1. Cu2Si in Immm, (110) surface, ending in Cu2Si over Cu2Si: r²SCAN surface formation energy 0.7 J m-2
2. K2 Te3 in Pnma, (100) facet, Te-terminated, with K₂Te beneath: r2SCAN+rVV10 surface formation energy 0.4 J m-2
3. Ca1 Ir1 O3 in P6₃22, (112̄0) facet, O-terminated, with 2 O beneath: r²SCAN surface formation energy 1.1 J m-2
4. C4 Cs4 N4 Re6 S9 in P1̄, (011̄) facet, N-terminated, with N and Cs beneath: r2SCAN+rVV10 surface formation energy 0.2 J m-2
5. K3BAs2 in C2/c, (110) surface, ending in As over K: r2SCAN+rVV10 surface formation energy 0.4 J m-2
6. Nd2 S5 U1 in Pnma, (011) facet, Nd-terminated, with S beneath: r²SCAN surface formation energy 0.7 J m-2
7. Ca5 Sr4 in I4/mmm, (110) facet, Sr₂Ca-terminated, with 3 Ca beneath: r²SCAN surface formation energy 0.4 J m-2
8. As3 Ca2 Mg2 in C2/m, (010) facet, As3 Ca2 Mg2-terminated, with As3 Ca2 Mg2 beneath: r²SCAN surface formation energy 0.9 J m-2